Computed values

We ran HSE06 ΔSCF on r2SCAN+rVV10 geometries on an F atom (bonded to Si of the surface) of reacted F2 (split into F (on Si) and CH3F (with CH3 from the slab, with no bond to the surface)) on α-cristobalite SiO2(101) slab terminated by 2.4 Me3SiO and 2.4 OH groups per nm² of surface (adsorbed at a surface density of 0.61 × 10¹⁴ per cm²) (remark: not checked against measurements; one of several forms of this termination; other products may be lower) and found that its F 1s binding energy shift relative to F bonded to F in gas-phase F2 is -5.55 eV.